formula	space group	system	functional	remark	magnetic moment [μB per atom]	measured
CoNi2	C2/c	-	DFT-PBEsol	-	0.98	-
MgMoF6	C2/m	sheet, 2 layers	r2SCAN+D3(BJ)	-	0.25	-
Ca2MnO3	Immm	-	DFT (LDA)	-	0.83	-
Ba2TiMnSe6	-	(10-10) film, about 12 Å thick, with Te for the outermost Se	DFT-r2SCAN	-	0.29	-
Fe2 Ni1 Se4	C2/m	-	N12	-	0.15	-
ZrCo2Al	Pm-3m	-	WC	-	0.24	ZrCo2Al (L2_1, Fm-3m): saturation moment per atom = 0.15 μB
Fe1 Ga4 Rh5	P4/mmm	(110) slab, 8.4-Å-thick slab	DFT-HSE06	-	0.45	-
CeAg2In Heusler compound	-	-	DFT-PBEsol	-	0.13	-
Rb2FeH4	I4/mmm	-	PBEsol+SOC	-	0.29	-
hexagonal Gd<sub>2</sub>O<sub>3</sub>	P-3m1	(11-20) slab, 5.6-Å-thick slab	DFT-r2SCAN	-	2.80	-
Np1 Sb4 Y3	Pm-3m	-	DFT (LDA)	-	0.49	-
Cu1 Mn2 Pb3 Sc3	Amm2	-	N12	-	0.68	-
Cr1 Ir2	P-62m	(10-10) slab, 12.4-Å-thick slab	DFT-PBEsol	-	0.23	-
Al1 Cr5	P4/mmm	-	r2SCAN+rVV10	doubtful	0.49	-
Co1 Fe2 Mn3	-	(010)-oriented film, thickness ≈ 8 Å, indices referred to the ordered cell, Pt substituted for the outermost Mn	DFT-HSE06	-	2.59	-
Co1 Cu1 O3	R-3	(11-20) slab, 7.2-Å-thick slab	DFT-r2SCAN	doubtful: the cell isn't fully relaxed	0.22	-